## exchange reaction Zr(C$_2$H$_5$)F$_3$(g) + Zn(C$_2$H$_5$)$_2$(g) → Zr(C$_2$H$_5$)$_2$F$_2$(g) + Zn(C$_2$H$_5$)F(g)
collision-limit rate theory on ωB97M-V//ωB97X-D3(BJ) results
remark: not checked against measurements; no saddle was found, and the real rate may be far lower
log10 of an upper bound on the reaction probability per collision (100 °C, high-pressure limit): -16.0
log10 of an upper bound on the reaction probability per collision (200 °C, high-pressure limit): -12.6
log10 of an upper bound on the reaction probability per collision (300 °C, high-pressure limit): -10.4
log10 of an upper bound on the reaction probability per collision (400 °C, high-pressure limit): -8.9

## vacuum-separated ZrO$_2$ (101) slab containing 6 cation planes and constructed from the tetragonal structure (space group P42/nmc), indexed on a 3.6 × 3.6 × 5.2 Å cell, with 2 H2O taken up on each face, doped with 1 La for Zr and 1 interstitial H per 45 Å² cell, dopants in the middle layers
r2SCAN+rVV10 results
remark: not checked against measurements
solution energy (taking up hexagonal La2O3 and H2O and giving off monoclinic ZrO2): 0.137 eV per La

## MgZnSe2 [P-4m2], Bi on Se's site, an ordered alloy
hybrid DFT (HSE06) results
remark: a further charge may be stable; not checked against measurements
highest stable charge: 3 e
lowest stable charge: -1 e

## wurtzite ZnO [P63mc], Ir on Zn's site, net spin 0 μB at charge +3 and 1 μB at charge +2
hybrid DFT (HSE06) results
remark: such energies were too low in their lab check
vertical emission energy if radiative (electron capture at charge +3): 0.62 eV
vertical photoionization energy (hole release from charge +3): 1.93 eV